DFT results

Cu2 Mg1 Sn1 Te4 in I-42m, No. 121, temperature: 300 by Boltzmann equation in PET-MAD, on a structure that the potential relaxed and DFT didn't -> relative coherence contribution to the lattice thermal conductivity at 300 K (BTE, machine-learned potential) 0.88 %, τ_4ph⁻¹/τ_tot⁻¹ for heat-carrying phonons at T = 300 K (machine-learned potential, Boltzmann equation) 18.1 %, phonon mean free path at 50% cumulative lattice thermal conductivity at 300 K (BTE, machine-learning potential) 115.2 nm, 300 K lattice thermal conductivity (LTC) along a from the Peierls–Boltzmann equation using a machine-learned potential 7.46 W/(m·K), MLIP-based phonon thermal conductivity in the b direction at 300 K from Boltzmann transport theory 7.46 W/(m·K), lattice thermal conductivity κL in the c direction at 300 K from the phonon BTE with a machine learning interatomic potential 6.20 W/(m·K)
Bi2 O6 Sr1 in P-31m, No. 162, temperature: 300 by Boltzmann equation in PET-MAD, on a structure that the potential relaxed and DFT didn't -> relative coherence contribution to the lattice thermal conductivity at 300 K (BTE, machine-learned potential) 2.50 %, τ_4ph⁻¹/τ_tot⁻¹ for heat-carrying phonons at T = 300 K (machine-learned potential, Boltzmann equation) 6.1 %, phonon mean free path at 50% cumulative lattice thermal conductivity at 300 K (BTE, machine-learning potential) 39.6 nm, 300 K lattice thermal conductivity (LTC) along a from the Peierls–Boltzmann equation using a machine-learned potential 7.61 W/(m·K), MLIP-based phonon thermal conductivity in the b direction at 300 K from Boltzmann transport theory 7.61 W/(m·K), lattice thermal conductivity κL in the c direction at 300 K from the phonon BTE with a machine learning interatomic potential 3.92 W/(m·K)
Ag2 Ge1 Te4 Zn1 in I-4, No. 82, temperature: 300 by Boltzmann equation in PET-MAD, on a structure that the potential relaxed and DFT didn't -> relative coherence contribution to the lattice thermal conductivity at 300 K (BTE, machine-learned potential) 4.26 %, τ_4ph⁻¹/τ_tot⁻¹ for heat-carrying phonons at T = 300 K (machine-learned potential, Boltzmann equation) 19.6 %, phonon mean free path at 50% cumulative lattice thermal conductivity at 300 K (BTE, machine-learning potential) 78.2 nm, 300 K lattice thermal conductivity (LTC) along a from the Peierls–Boltzmann equation using a machine-learned potential 1.79 W/(m·K), MLIP-based phonon thermal conductivity in the b direction at 300 K from Boltzmann transport theory 1.79 W/(m·K), lattice thermal conductivity κL in the c direction at 300 K from the phonon BTE with a machine learning interatomic potential 1.89 W/(m·K)
pyrochlore yttrium digermanate in Fd-3m, No. 227, temperature: 300 by Boltzmann equation in PET-MAD, on a structure that the potential relaxed and DFT didn't -> relative coherence contribution to the lattice thermal conductivity at 300 K (BTE, machine-learned potential) 8.04 %, τ_4ph⁻¹/τ_tot⁻¹ for heat-carrying phonons at T = 300 K (machine-learned potential, Boltzmann equation) 7.2 %, phonon mean free path at 50% cumulative lattice thermal conductivity at 300 K (BTE, machine-learning potential) 49.8 nm, 300 K lattice thermal conductivity (LTC) along a from the Peierls–Boltzmann equation using a machine-learned potential 8.47 W/(m·K), MLIP-based phonon thermal conductivity in the b direction at 300 K from Boltzmann transport theory 8.47 W/(m·K), lattice thermal conductivity κL in the c direction at 300 K from the phonon BTE with a machine learning interatomic potential 8.47 W/(m·K)